When a neutral Al vacancy (site 1 of 2) in InGaAl2N4 (space group P-42c) (32-atom cell) is calculated with DSH, the theoretical HOMO-LUMO gap is 1.116 eV, the total spin magnetic moment of the cell is 3 Bohr magnetons and the highest spin moment of any atom is 0.609 Bohr magnetons.
When neutral V_Zn in Sc4Pt2AgZn (space group R-3m, rhombohedral) (supercell size: 32 atoms) is calculated with DFT-HSE06, the electronic DOS in a window of about ±0.4 eV centered on the Fermi energy is 0.492 states/eV per atom.
We ran DFT-PBEsol on a neutral S vacancy (site 1 of 4) in TlCr5S8 (space group C2/m) (28-atom cell, from the pure elements) (remark: not the ground state; doubtful: it relaxed to a cell whose proportions differ from the given one's by over 8%) and found that its formation enthalpy is 3.00 eV.
We ran MACE-MPA-0 (machine-learned potential) on BaPd2Al5 (space group Immm) (remark: without LO-TO splitting) and found that its highest phonon wavenumber at q = 0 (without LO–TO splitting) is 394 cm^-1.
We ran MACE-MPA-0 (machine-learned potential) on In2GaTe3 (space group I4/mmm, tetragonal) (remark: without LO-TO splitting) and found that its highest phonon wavenumber at q = 0 (without LO–TO splitting) is 97 cm^-1.
When LaAuZn2In (space group I-4m2, tetragonal) is calculated with DFT-PBEsol, the electronic DOS in a window of about ±0.4 eV centered on the Fermi energy is 0.634 states/eV per atom.
When the (100) surface of LaZnPO (space group P4/nmm) (12.0 Å film) is calculated with BEEF-vdW, the EA is 2.87 eV.
We ran DFT (LDA) on the CsRbPtC2(11-20) surface (space group P3m1, trigonal) (5.5 Å thick film) and found that its EA is 0.72 eV.
When Pb4Si4Ge3C5 (space group Imm2, orthorhombic) is calculated with DFT-r2SCAN, the average distance d_avg from C to the 4 nearest atoms is 2.135 Å.
We ran MS-B86bl on the Li2CaAg2P2(10-11) surface (space group R-3m, rhombohedral) (10.9 Å thick film) and found that its EA is 2.93 eV.
When the (100) surface of CdHgS2 (space group Pna21) (7.2 Å film) is calculated with DFT (LDA), the EA is 4.93 eV.
When the InAl2As3(010) surface (space group Pmn21, orthorhombic) (12.4 Å thick film) is calculated with HISS, the theoretical electronic band gap is 1.85 eV.
We ran DFT-HSE06 on neutral V_S (site 2 of 2) in Y4SiSeS2 (space group P2/m, monoclinic) (relative to the pure elements, supercell of 32 atoms) (remark: doubtful: it includes the strain energy of another functional's geometry) and found that its formation enthalpy is 4.48 eV.
We ran r2SCAN+SOC on neutral Ta_Zr in Hf3Zr3TaN8 (space group R-3m, rhombohedral) (relative to the pure elements, supercell of 30 atoms) (remark: doubtful: it includes the strain energy of another functional's geometry) and found that its formation enthalpy is 1.92 eV.
When a neutral S vacancy (site 2 of 5) in Cd6HgS5Se2 (space group R3m) (42-atom cell) is calculated with vdW-DF3-opt1, the theoretical HOMO-LUMO gap is 0.151 eV.
We ran DFT-HSE06 on Ba3Ru2O8 (space group R-3m, rhombohedral) and found that its net magnetic moment μ is 0.15 Bohr magnetons per atom.
We ran SOGGA on ordered Hf0.5Zr1.5CN (space group C2/m, monoclinic) and found that its theoretical electronic band gap is 0.00 eV.
We ran DFT-r2SCAN on the Ba2CdBi2(100) surface (space group Cmc21, orthorhombic) (10.0 Å thick film) and found that its EA is 2.99 eV.
When Fe2Co4PdPt5 (space group Cm, monoclinic) is calculated with EAM (force field), the volume is 13.0 Å³ per atom.
When Hf substituting for Lu in BaLu2O4 (space group Fd-3m) (25% Hf) is calculated with DFT-r2SCAN, the a is 9.754 Å, the average bond length at the dopant site (6 nearest neighbors) is 2.133 Å and the relative change in mean atomic volume is -1.044 %.
We ran r2SCANh on LiMgCdScTe4 (space group C2, monoclinic) (remark: doubtful: it includes the strain energy of another functional's geometry) and found that its ΔH_mix relative to LiCd2ScTe4 (I-42m) and LiMg2ScTe4 (I-42m) is 0.218 meV/atom.
We ran DFT-PBEsol on the Ca4InSb(101) surface (space group P4/mmm, tetragonal) (12.9 Å thick film) and found that its surface energy σ is 0.48 J m-2.
We ran DFT-HSE06 on the ordered Mg0.5Zn0.5Se(110) surface (space group Pna21, orthorhombic) (10.7 Å thick film) and found that its theoretical direct gap Eg,dir is 2.888 eV.
We ran DFT-r2SCAN on the VNi8(110) surface (space group I4/mmm, tetragonal) (10.4 Å thick film) and found that its surface energy σ is 2.45 J m-2.